Simulation summary

(cyclopentadienyl)tris(dimethylamido)hafnium adsorbed on a full inhibitor layer of benzaldehyde (bound by benzaldehyde → C7H5O* + ½ H2; 2.0 per nm²), less one molecule per cell, on bare (110) face of tungsten (10 Pa gas pressure, 1.48 nm² cell) was studied in transition-state theory on optB88-vdW//r2SCAN+rVV10 (remark: not checked against measurements; with estimated vibrations), where its log10 of the equilibrium site occupancy (fraction of sites) by the intact molecule at 250 °C, neglecting reactions equals -0.4.
MoCl5 adsorbed on a full inhibitor layer of acetylacetone (enol) (bound by Hacac → C5H7O2* + ½ H2; 3.4 per nm²), less one molecule per cell, on bare TiN(100) (1.78 nm² cell, gas at 10 Pa) was studied in transition-state theory on optB88-vdW//r2SCAN+rVV10 (remark: not checked against measurements; with estimated vibrations), where its log10 of the equilibrium site occupancy (fraction of sites) by the intact molecule at 400 °C, neglecting reactions equals 0.0.
(cyclopentadienyl)tris(dimethylamido)hafnium adsorbed on a full inhibitor layer of 2,2,6,6-tetramethyl-3,5-heptanedione (enol) (bound by Hthd + NH2* → C11H19O2* + NH3; 1.7 per nm²) on amorphous Si3N4 with 4.3 NH2 and 4.3 NH per nm² (1.16 nm² cell, gas at 10 Pa) was studied in transition-state theory on optB88-vdW//r2SCAN+rVV10 (remark: not checked against measurements; one patch of a glass that a learned potential made; the slab has a lower form; with estimated vibrations), where its log10 of the equilibrium site occupancy (fraction of sites) by the intact molecule at 250 °C, neglecting reactions equals -6.3.
Within transition-state theory on ωB97M-V//r2SCAN+rVV10, benzotriazole adsorbed on amorphous Al2O3 with 7.2 OH per nm² (1.11 nm² cell, gas at 10 Pa) (remark: not checked against measurements; includes a surface proton's move; one patch of a glass that a learned potential made; the slab has a lower form) is found to have a log10 of the equilibrium site occupancy (fraction of sites) by the intact molecule at 250 °C, neglecting reactions of -0.6.
Within transition-state theory on optB88-vdW//r2SCAN+rVV10, H2 adsorbed on a full inhibitor layer of (dimethylamino)trimethylsilane (bound by SiMe3(NMe2) → SiC5H14N* + ½ H2; 1.9 per nm²) on bare Ru(0001) (1.57 nm² cell, gas at 10 Pa) (remark: r2SCAN+rVV10 missed its lab check on layers' densities and losses; includes a rearrangement of the surface; the adsorbed molecule has a nearly broken bond) is found to have a log10 of the equilibrium site occupancy (fraction of sites) by the intact molecule at 250 °C, neglecting reactions of -9.0.
Within transition-state theory on r2SCAN+rVV10, pentakis(dimethylamido)tantalum adsorbed on a full inhibitor layer of (dimethylamino)trimethylsilane (bound by SiMe3(NMe2) + H* → SiC3H9* + C2H7N; 0.7 per nm²) on methylated amorphous SiO2 as a model for SiOCH, with 2.8 Si–CH3 nm⁻² and 1.4 OH nm⁻² (10 Pa gas pressure, 1.45 nm² cell) (remark: not checked against measurements; one patch of a glass that a learned potential made; the slab may have a lower form; with estimated vibrations) is found to have a log10 of the equilibrium site occupancy (fraction of sites) by the intact molecule at 250 °C, neglecting reactions of -9.0.
MoCl5 adsorbed on a full inhibitor layer of acetylacetone (enol) (bound by Hacac + OH* → C5H7O2* + H2O; 2.0 per nm²), less one molecule per cell, on amorphous TiO2 with 4.1 OH/nm² (10 Pa gas pressure, 1.46 nm² cell) was studied in transition-state theory on r2SCAN+rVV10 (remark: not checked against measurements; one patch of a glass that a learned potential made; with estimated vibrations), where its log10 of the equilibrium site occupancy (fraction of sites) by the intact molecule at 400 °C, neglecting reactions equals -4.6.
HfCl4 adsorbed on a full inhibitor layer of 3-hexyne (bound by hexyne + H* → C6H11*; 2.5 per nm²) on amorphous HfO2 with 6.7 OH per nm² (1.19 nm² cell, gas at 10 Pa) was studied in transition-state theory on r2SCAN+rVV10 (remark: not checked against measurements; one patch of a glass that a learned potential made; with estimated vibrations), where its log10 of the equilibrium site occupancy (fraction of sites) by the intact molecule at 250 °C, neglecting reactions equals 0.0.
Within transition-state theory on r2SCAN+rVV10, tetrakis(ethylmethylamido)hafnium adsorbed on bare (110) face of molybdenum (10 Pa gas pressure, 1.12 nm² cell) (remark: crowded by its periodic images) is found to have a log10 of the equilibrium site occupancy (fraction of sites) by the intact molecule at 250 °C, neglecting reactions of 0.0.
HfCl4 adsorbed on a full inhibitor layer of ethanol (bound by EtOH + OH* → C2H5O* + H2O; 5.6 per nm²) on model native oxide of Cu: Cu2O(100), bridging OH coverage 5.6 per nm² (10 Pa gas pressure, 1.43 nm² cell) was studied in transition-state theory on rev-vdW-DF2//r2SCAN+rVV10 (remark: not checked against measurements; with estimated vibrations), where its log10 of the equilibrium site occupancy (fraction of sites) by the intact molecule at 250 °C, neglecting reactions equals -10.6.
Within transition-state theory on HSE06-D3(BJ)//r2SCAN+rVV10, tricarbonyl(trimethylenemethane)ruthenium adsorbed on a full inhibitor layer of (dimethylamino)trimethylsilane (bound by SiMe3(NMe2) + H* → SiC3H9* + C2H7N; 2.7 per nm²), less one molecule per cell, on amorphous WO3 with an OH density of 4.1 nm⁻², as a model of native W oxide (10 Pa gas pressure, 1.46 nm² cell) (remark: not checked against measurements; one patch of a glass that a learned potential made; with estimated vibrations) is found to have a log10 of the equilibrium site occupancy (fraction of sites) by the intact molecule at 250 °C, neglecting reactions of -6.6.
Si2H6 adsorbed on Si0.5Ge0.5(100)-(2×1) slab with one Cl adsorbed on each atom of the surface dimers (10 Pa gas pressure, 1.22 nm² cell) was studied in transition-state theory on optB88-vdW//r2SCAN+rVV10 (remark: not checked against measurements; a lower, reacted state exists; one random arrangement of the alloy), where its log10 of the equilibrium site occupancy (fraction of sites) by the intact molecule at 250 °C, neglecting reactions equals -8.2.
Within transition-state theory on optB88-vdW//r2SCAN+rVV10, bis(dimethylamino)dimethylsilane adsorbed on m-ZrO2(-111) hydroxylated with 4.5 bridging OH nm⁻² (10 Pa gas pressure, 1.33 nm² cell) (remark: not checked against measurements; includes a rearrangement of the surface) is found to have a log10 of the equilibrium site occupancy (fraction of sites) by the intact molecule at 250 °C, neglecting reactions of -3.0.
H2O adsorbed on a full inhibitor layer of bis(dimethylamino)dimethylsilane (bound by SiMe2(NMe2)2 + H* → SiC4H12N* + C2H7N; 3.1 per nm²) on amorphous Ta2O5 with 4.7 OH/nm² (10 Pa gas pressure, 1.27 nm² cell) was studied in transition-state theory on HSE06-D3(BJ)//r2SCAN+rVV10 (remark: r2SCAN+rVV10 missed its lab check on layers' densities and losses; one patch of a glass that a learned potential made; the slab has a lower form), where its log10 of the equilibrium site occupancy (fraction of sites) by the intact molecule at 250 °C, neglecting reactions equals -6.3.
Tetrakis(tert-butoxo)hafnium adsorbed on a full inhibitor layer of butanethiol (bound by BuSH → C4H9S* + ½ H2; 6.1 per nm²), less one molecule per cell, on bare (111) face of copper (10 Pa gas pressure, 1.48 nm² cell) was studied in transition-state theory on rev-vdW-DF2//r2SCAN+rVV10 (remark: not checked against measurements; with estimated vibrations), where its log10 of the equilibrium site occupancy (fraction of sites) by the intact molecule at 250 °C, neglecting reactions equals -10.8.
H2 adsorbed on wurtzite CoO(0001) with 5.7 bridging OH per nm² (a model of cobalt's native oxide) (1.40 nm² cell, gas at 10 Pa) was studied in transition-state theory on rev-vdW-DF2//r2SCAN+rVV10 (remark: not checked against measurements; this method nearly closes the oxide's gap), where its log10 of the equilibrium site occupancy (fraction of sites) by the intact molecule at 250 °C, neglecting reactions equals -8.2.